First-principles data

When ordered Hf₀.₅Zr₀.₅O₂ in Pc (-2.4% (001) biaxial strain, out-of-plane dimension fixed) is calculated with DFT-PBEsol (remark: without LO-TO splitting), the top optical phonon is 756 cm⁻¹. We ran DFT-HSE06 on Na₂PtO₂ in Immm (uniaxial [001] strain of +0.5%) (remark: doubtful: the k-points may have missed a band edge, or a crossing of bands) and found that its calculated band gap is 3.1 eV.